Simulation summary

Task: estimate the r2SCAN with semicore states result for a Ga atom (bonded to 4 O at 1.85 to 1.91 Å) in amorphous Ga-Zn oxide (Ga:Zn = 2:1) (defect-free, quenched sample 7) (remark: such values missed their lab check; a learned potential made the glass).
Answer: ⁷¹Ga quadrupole coupling constant (C_Q) -14.2 MHz

Task: estimate the r²SCAN result for a Ga atom (bonded to 5 O; 3.42 Å from the defect) at an O vacancy with two H 3.9 and 4.1 Å away (charge 0; as two H on metals; the missing O was bonded to 3 Ga; the metals nearest to the vacant site are Ga at 2.1 Å, Ga at 2.1 Å, Ga at 2.8 Å, Ga at 2.9 Å and Ga at 2.9 Å) in amorphous InGaO_x (In/Ga = 1/5) (remark: such values missed their lab check; a learned potential made the glass; includes a lasting rearrangement of the glass).
Answer: ⁷¹Ga quadrupole coupling constant (C_Q) -13.3 MHz and η (EFG) 0.65

Task: estimate the r²SCAN result for a Ga atom (neighbours O at 1.88, 1.90, 1.94 and 1.97 Å; H at 1.74 Å; nearest metal Ga at 2.93 Å; 1.74 Å from the defect) at an O vacancy holding two H (charge 0; as two H on metals; the missing O was bonded to 3 Ga; nearest metals Ga at 1.7 Å, Ga at 1.9 Å, Ga at 2.1 Å, Zn at 2.9 Å and Ga at 3.0 Å) in amorphous GaZnO_x (Ga/Zn = 5/1) (remark: such values missed their lab check; a learned potential made the glass).
Answer: ⁷¹Ga quadrupole coupling constant (C_Q) 21.8 MHz and η (EFG) 0.40

Task: estimate the HSE06 on r2SCAN geometries result for a Ga atom (bonded to 4 O; 3.93 Å from the defect) at interstitial H (charge -1; as H on metal; nearest metals Ga at 1.8 Å, In at 2.0 Å, In at 2.1 Å, Ga at 3.0 Å and Ga at 3.6 Å) in amorphous InGaO_x (In/Ga = 1/2) (remark: such values missed their lab check; a learned potential made the glass; usually not the lowest form at this charge).
Answer: ⁷¹Ga quadrupole coupling constant (C_Q) 23.2 MHz